Simulation summary

| Formula | Space group | System | measured | Method | Calculated band gap [eV] |
|---|---|---|---|---|---|
| Cd5MgS5Se | P3m1, #156 | - | - | LAK | 1.88 |
| Ba2Ta2O7 | Fd-3m, #227 | using the Sr2Ta2O7 cell parameters | - | HSE06@PBE | 2.64 |
| 2H-CuInO2 | P63/mmc | - | - | GW (G0W0 from PBE) | 1.31 |
| Ni3Zn3GaSb | Amm2, #38 | (001)-plane biaxial strain: +1.2% | - | LAK | 0.00 |
| PbHgSeTe | P63mc, #186 | (0001)-plane biaxial strain: +1.6% | - | DFT-HSE06 | 0.78 |
| Mn2SiMoO7 | Cm, #8 | - | - | DFT-PBEsol | 0.47 |
| WVS4 | P-6m2, #187 | [0001], [11-20] shear strain component = +1.5% | - | DFT-PBEsol | 0.00 |
| HgZnS2 | P3m1, #156 | (10-10)-plane biaxial strain: +1% | - | HSE06@PBE | 1.37 |
| HZO | P-4m2, #115 | ε_[110] = +3%, uniaxial | - | DFT-PBEsol | 3.88 |
| PbTi2ZrO6 | R32, #155 | - | - | DFT-PBEsol | 0.00 |
| germanium carbide | P3m1, #156 | (0001)-plane biaxial strain: -4.5% | - | PBEsol0 | 3.28 |
| W2SSe3 | P3m1, #156 | - | - | GFN1-xTB (tight binding) | 1.40 |
| MoSn3S8 | R-3m, #166 | (0001)-plane biaxial strain: +1.2% | - | DFT-PBE | 0.00 |
| yttrium tantalate | P21, #4 | (010)-plane biaxial strain: -1% | unstrained YTaO4 (phase not stated): optical gap = 5.2 eV (luminescence excitation spectrum) | HSE06@PBE | 4.98 |
| CdFeOTe | Cmmm, #65 | - | - | DFT-PBEsol | 0.00 |
| Zr2GeSiO8 | I-4, #82 | (100)-plane biaxial strain: +1% | - | HSE06@PBE | 5.93 |
| WMo3S4Se4 | P3m1, #156 | (0001)-plane biaxial strain: -2% | - | optB88-vdW | 0.75 |
| InGa3O6 | Cm, #8 | (010)-plane biaxial strain: -0.5% | (In0.25Ga0.75)2O3 (alloy): band gap = 4.55 eV (film) | HSE06@PBE | 3.22 |
| MnSnSe3 | R3, #146 | ε_[0001] = -1%, uniaxial | - | DFT-HSE06 | 0.00 |
| Mo3InTe3 | P63/m, #176 | ε_[11-20] = +1%, uniaxial | unstrained Mo3InTe3 (P63/m): band gap = 0 eV (a metal, no gap) | DFT-HSE06 | 0.00 |
| Sn2Ge3SiN8 | C2/m, #12 | - | - | AM05 | 0.91 |
| Sc2InAlO6 | R3 | - | - | DFT-HSE06 | 5.60 |
| KAu3S2 | C2/m, #12 | - | - | DFT-PBE | 1.18 |
| rock salt calcium sulfide | - | pressurized to 0.5 GPa | CaS (Fm-3m) at ambient pressure: band gap = 4.41 eV | DFT-PBEsol | 2.14 |
| Al3PAs2 | P3m1 | +1.5% biaxial strain in the (0001) plane | - | DFT-PBEsol | 1.28 |
| Ti8C5 | R-3m, #166 | (0001)-plane biaxial strain: +0.5% | - | DFT-PBE | 0.00 |
| Hf3ZrS4Se4 | P3m1 | +2.4% biaxial strain in the (0001) plane, other dimensions held | - | HSE06@PBE | 1.60 |
| NaLiSe | F-43m, #216 | (001) plane strained biaxially by -2.25%, remaining dimensions unchanged | - | GW (G0W0 from PBE) | 4.24 |
| HfMoO5 | Pm, #6 | (001)-plane biaxial strain: -1.5% | - | PW91 | 0.58 |
| Li2MnV3O8 | R3m | - | - | revTPSS | 0.42 |
| W3ReO12 | Cm, #8 | pressurized to 5 GPa | - | BLYP | 0.00 |
| Li2BaSrCl6 | P4/mmm, #123 | - | - | PBE0@PBE | 6.39 |